hybrid DFT (HSE06) predicts that Al substituting for B in Rb2B2Se7 in P-1 (1 in 8) has an a of 7.531 Å, a unit cell dimension b of 9.045 Å, a unit cell dimension c of 11.46 Å, an average distance from the dopant site to its 4 nearest neighbors of 2.379 Å and a change in cell volume per atom of 1.675 %. r²SCAN+SOC gives CaZn₂Bi₂ (101̄1) in P3̄m1 (film thickness 10.4 Å) an E_vac − E_CBM of 3.51 eV. rVV10 predicts that a two-dimensional (2D) nanosheet of TaWS₂Se₂ in Cm (1L) has a cleavage energy Ecl of 0.50 J m-2. rigid-ion Morse (force field) predicts that Al₄Zr₂TiO₁₂ in R3̄ has a Hill shear modulus of 123.4 GPa, a Young's modulus (Voigt–Reuss–Hill average) of 317.3 GPa, an elastic stiffness c11 of 447.4 GPa, an elastic stiffness c12 of 174.3 GPa, an elastic stiffness c13 of 156.2 GPa and an elastic stiffness c33 of 369.6 GPa. r²SCAN+rVV10 predicts that Mo₂VReTe₈ in Imm2 has an average electron effective mass of 1.00 mₑ. HISS+SOC gives Lu₂ZrO₅ in Cmcm an average electron effective mass of 0.50 mₑ. rev-vdW-DF2 gives Ba2BiSbO6 in C2/m a calculated widest band gap in the vicinity of the Fermi level of 1.858 eV and a calculated E_gap (HOMO-LUMO) of 1.858 eV. rMS-RPBEl predicts that Fr₂Na₃Br₅ (010) in C2/m (film thickness 7.0 Å) has an E_vac − E_CBM of 1.45 eV. r²SCAN+D3(BJ) predicts that InGa₂Te₃ in Cm has a calculated Eg (direct) of 1.125 eV. DFT (r2SCAN) gives ordered Mg₀.₂Cd₀.₂Hg₀.₆O in Cm a calculated band-gap energy of 0.00 eV. r²SCAN+rVV10 predicts that a neutral Te vacancy in a sheet of Ni2TeSe3 (36-atom cell, from the pure elements) has a defect formation energy of 0.39 eV. DFT (r2SCAN) predicts that a substitutional gold impurity at the copper site (AuCu) in a sheet of Cu₂CrS₄ (sublattice concentration 1/8) has an energy of substitution of 1.15 eV. PET-OMAD-S (machine-learned potential) gives the (11-20) surface of BeCdSSe in P3m1 (17.1 Å film) a surface energy of -0.03 J m-2. DFT (PBEsol) gives Zn substituting for Al in Ga4AlAs4Sb in R3m (1 in 4) a calculated E_gap (HOMO-LUMO) of 0.000 eV. MACE-MPA-0 (machine-learned potential) predicts that ZrTaO₄ in P2₁/c has an E_form of -3.10 eV/atom. vdW-DF3-opt2 gives a substitutional arsenic impurity at the aluminum site (AsAl) in elpasolite Rb₂NaAlF₆ in Fm3̄m (sublattice concentration 1/4) an energy of substitution of 7.06 eV.